Calculations on ReVS2Se2 (space group P3m1, No. 156) with PBE+D3(BJ) yield a D_calc of 7.251 g/cm3, a mean distance to the closest neighbouring atom of 2.404 angstrom, a unit-cell parameter a of 3.203 angstrom, a lattice constant c of 11.83 angstrom and an average distance from the V site to its 6 nearest neighbors of 2.397 angstrom. With DFT (PBEsol), we obtain for Hf2PdCoSi4 (space group Pm) (at 3 GPa) a D_calc of 8.877 g/cm3, a mean distance to the closest neighbouring atom of 2.446 angstrom and an average distance from the Hf site to its 7 nearest neighbors of 2.722 angstrom. Calculations on normal spinel SnMg2O4 (space group Fd-3m, No. 227) with DFT (PBE) yield a D_calc of 4.712 g/cm3, a mean distance to the closest neighbouring atom of 2.024 angstrom, a unit-cell parameter a of 8.672 angstrom and a minimum nearest-neighbour distance for Sn of 1.993 angstrom. As measured, SnMg2O4 (Fd-3m) has a density of 4.864 g/cm³ (spinel, X-ray density) and a = 8.6 Å (H1_1 (spinel type), diffraction). Calculations on SiO2 (space group Ima2) (-1.6% biaxial strain in the (001) plane) with DFT (PBEsol) yield a D_calc of 1.890 g/cm3, a mean distance to the closest neighbouring atom of 1.613 angstrom, a smallest first-neighbour distance of silicon of 1.605 angstrom and a longest Si bond length in the first coordination shell of 1.625 angstrom. In the lab, unstrained SiO2 (hexagonal) shows a density of 2650 kg/m³ (298 K).